{"compound": "ordered AlP0.25As0.25Sb0.5", "space_group": "R3m", "method": "SevenNet-l3i5 (machine-learned potential)", "formation energy [eV atom⁻¹]": -0.3}
{"compound": "ZrTaGe2", "space_group": "Pmm2", "system": "-0.8% uniaxial strain along [010]", "method": "PBEsol", "electronic DOS in a window of about ±0.2 eV centered on the Fermi energy [states/eV per atom]": 0.500, "E(ε) − E(0) [meV/atom]": 0.667, "applied uniaxial stress (σ > 0 for tension) [GPa]": -1.612}